DFT results

an N vacancy near the interface of Si3N4 on the polar faces of Al0.25Ga0.75N, 5.5 Å into the amorphous Si3N4 from interface 1, the metal face, (0001), of Al0.25Ga0.75N against Si3N4, at a site bonded to 3 Si; HSE (remark: one site in one model; the defect moves or rebonds away from this site; this method missed its lab check; includes rebonding); mass-weighted structural difference between the equilibrium geometries in charge states +1 and -1: 9.1 amu^½ Å
HfO2 (Pca21), Mg on Hf's site next to a vacancy of O, charge -1, spin 1/2, on the O site with 3 Hf at a mean 2.10 Å, about C1 symmetry, nucleus: O with 2 Hf at 2.00 to 2.08 Å and 1 Mg at 2.12 Å, 3.18 Å from the atom with the most spin; r²SCAN on HSE06 geometries (remark: the electron may be partly the host's own); net spin within the atom's Voronoi cell: 0.041 electrons
bixbyite indium(III) oxide (Ia3̄, No. 206), tin substitutional on indium adjacent to a zinc substitutional on indium, charge +1, spin 1/2, on the In site with 6 O at a mean 2.19 Å and the In site with 6 O at a mean 2.19 Å, about C1 symmetry, nucleus: In with 6 O at 2.12 to 2.26 Å, 2.26 Å from the atom with the most spin; PBEsol on HSE06 geometries (remark: a lower, rearranged state exists); e²Qq/h of ¹¹⁵In: 139 MHz; net spin within the atom's Voronoi cell: -0.005 electrons
wurtzite ZnS with Ca on 25% of the cation sites, stress-free, one quasi-random Zn36Ca12S48 cell, uniform polarization reversal through the layered hexagonal structure; r²SCAN+rVV10; V/N_cation at the transition state: 42.38 Å3; c/a at the transition state: 1.382; calculated energy band gap (at the transition state): 2.17 eV
isolated W adatom on Ru(0001) with 0.25 ML of W substituted into the surface layer; r²SCAN+rVV10 (remark: not checked against measurements; the added element's arrangement is assumed); lowest-barrier direction's hop activation energy: 1.084 eV
Si₂H₆* → 2 SiH₃* on acac-precovered Ir(111) (3.1 acac/nm²), 1.61 nm² cell, acac: acetylacetonate; harmonic transition-state theory on r²SCAN+rVV10//rev-vdW-DF2 (remark: the same calculation in rev-vdW-DF2 missed its lab check on clean surfaces' barriers; the layer has a lower arrangement that the search missed; the layer rearranges into a higher form than its reference, and a lower one may exist; the search may have missed a lower arrangement of the layer; the path may rise further; any barrier to entering the layer is left out; only an estimate, as no saddle converged); log10 of the reactive sticking probability at 300 °C, assuming no blocking by the layer: -5.0
wurtzite gallium(III) nitride (P6₃mc, No. 186), manganese substitutional on gallium adjacent to the nitrogen vacancy, total magnetic moment 4 μB for q = +3 and 3 μB for q = +2; r²SCAN (remark: the spin is unsure; one charge would lose its carrier to a band; from an extrapolated curve; such barriers missed their lab check, and real ones can be far lower); classical barrier for electron capture at charge state +3 (configuration-coordinate diagram): 2.31 eV; Marcus barrier for electron capture in charge state +3: 1.31 eV; Marcus barrier for valence-band hole capture by the +2 charge state: 0.31 eV
alpha-aluminum oxide (R3̄c, No. 167), osmium substitutional on aluminum, charge +3, spin 1, about C1 symmetry, nucleus: Al with 6 O at 1.78 to 2.17 Å, 2.92 Å from the atom with the most spin; DD-PBE0 on HSE06 geometries; e²qQ/h of ²⁷Al: -4.88 MHz; net spin within the atom's Voronoi cell: 0.004 electrons